{"compound": "Cl/Si0.5Ge0.5(100)-(2×1) with two Cl per dimer, one on each atom", "system": "surface Cl atom (bonded to Ge, and to Ga of the adsorbate; 0.1 Å above the adsorbate-free surface's top heavy atom) beside reacted GaEt3 (split into C4H10ClGa (with Cl from the slab, on Cl) and C2H5 (on Ge)), at a coverage of 0.82/nm²", "method": "r²SCAN+rVV10", "remark": "one random arrangement of the alloy; other products may be lower", "bond length Cl-Ge [Å]": 2.26, "bond length Cl-Ga (to the adsorbate) [Å]": 2.53}